Computed values

With PET-MAD-S 1.6 (machine-learned potential), we obtain for cubic NaIn$_{5}$S$_{8}$ [F$\bar{4}$3m, #216] a G$_{Hill}$ of 15.69 GPa, a VRH-averaged elastic modulus E of 43.37 GPa, a second-order elastic constant C$_{11}$ of 70.88 GPa, a second-order elastic constant C$_{12}$ of 56.83 GPa, a second-order elastic constant C$_{44}$ of 26.64 GPa and a Poisson's ratio ν$_{H}$ in the Hill approximation of 0.383.
Calculations on Li2IrReO6 [R-3] with PBE yield an E$_{f}$ of -1.50 eV/atom.
Calculations on NiSi2 [Fm-3m] with AM05 yield a second-order elastic constant C$_{44}$ of 79.45 GPa, a Poisson's ratio ν$_{H}$ in the Hill approximation of 0.350, a speed of sound (longitudinal, polycrystalline) of 6.921 km/s, a polycrystalline shear wave velocity of 3.328 km/s and a Debye temperature from elastic wave velocities of 474.2 K.
With PBEsol, we obtain for Ga2AlBP4 [Pm] a d$_{min}$(Al–first shell) of 2.304 Å and a maximum distance from Al to its first-shell neighbors of 2.394 Å.